{"compound": "gaseous FeBr2(CO)2⁺", "system": "sextet, cation of: dibromodicarbonyliron", "method": "ωB97X-D3(BJ)", "remark": "a ground state's spin is unsure", "net atomic charge of iron in the Hirshfeld scheme [e]": 0.42, "Hirshfeld atomic charge of each Br [e]": 0.03, "q_Hirshfeld per CO ligand [e]": 0.27, "net Hirshfeld spin population at the Fe site": 3.88, "Hirshfeld spin density on each bromine atom": 0.49, "Hirshfeld spin population per carbonyl ligand": 0.07}
{"compound": "the aqueous cleavage of the Ti-N bond of Ti(OH)3-NHTi(OH)3 (a cluster model of the oxidised surface of a nitride of Ti) by H2SO4", "system": "3 further explicit waters, etchant at 1 mol/L, its parts already together, a path on which the metal first binds the new group", "method": "PBE0-D3(BJ)/SMD//B3LYP-D4", "remark": "this method missed its lab check; no saddle was found, so a constrained structure stands in for it; includes the metal's uptake of water; the metal may hold too few waters; forms with a further bridge, which can be much lower, were left out", "free energy of the third transition state (Ti-N bond breaking) with respect to the isolated reactants at 25 °C [kJ mol⁻¹]": -47.9}
{"compound": "beta-Ga₂O₃", "system": "substitutional C on the Ga site (C_{Ga}), Wyckoff position 4i, 4-fold coordinated by O, average bond length 1.85 Å", "method": "DD-RSH-CAM", "shortest C–O bond length, q = +1 [angstrom]": 1.26, "off-centre displacement of the C atom at charge +1 [angstrom]": 0.55}
{"compound": "gas-phase reaction BBr2 → BBr + Br", "method": "a collision-limit estimate on ωB97M(2)//PBE0-D3(BJ)", "remark": "not checked against measurements", "log10 k_∞ (s⁻¹), upper bound, 200 °C": -14.6, "log10 k_∞ (s⁻¹), upper bound, 300 °C": -9.4, "log10 k_∞ (s⁻¹), upper bound, 400 °C": -5.7}
{"compound": "hexagonal CuSe", "system": "r2SCAN-relaxed structure", "method": "LAK + Boltzmann transport with a constant mean free path", "remark": "the same calculation in r2SCAN missed its lab check; so anisotropic that a polycrystal's value can lie far from the mean", "ordinary low-field Hall coefficient R_H for B ∥ a at 295 K (negative for electrons) [×10⁻¹⁰ m³/C]": 4.73, "ordinary weak-field Hall coefficient at 295 K with the field along the c axis (negative for electron-like carriers) [×10⁻¹⁰ m³/C]": 7.79, "ordinary Hall effect (OHE) coefficient averaged over orientations at 295 K (weak field, negative for electrons) [×10⁻¹⁰ m³/C]": 5.75}
{"compound": "F-terminated α-Al₂O₃(0001) (15.3 F/nm²)", "system": "ligand transfer F* + CCl4 → Cl* + CFCl3, which hands Cl to a top Al atom (originally bonded to 3 O and 3 F), 1.37 nm² slab cell", "method": "rev-vdW-DF2//r²SCAN+rVV10", "remark": "not checked against measurements", "adsorption energy of the reactant in the initial state, negative when bound [eV]": -0.25, "energy of reaction from isolated reactants to desorbed products, with the surface in its most stable structure found [eV]": 0.94}
{"compound": "2H-MoSe₂", "space_group": "P6₃/mmc", "system": "substitutional C on the Mo site (C_{Mo})", "method": "r²SCAN+rVV10 with HSE06 band edges", "remark": "a charge may not be stable", "(1-/2-) double acceptor level above the valence band [eV]": 1.12, "(1-/2-) double acceptor level below the conduction band [eV]": 0.27}
{"compound": "EI fragmentation NbF₅(NH₃) + e⁻ → [NH₃]⁺ + NbF₅ + 2e⁻ (gas phase)", "method": "PBE0-D3(BJ)//ωB97X-D3(BJ)", "remark": "not checked against measurements", "thermochemical threshold E_th(0 K) [eV]": 11.16}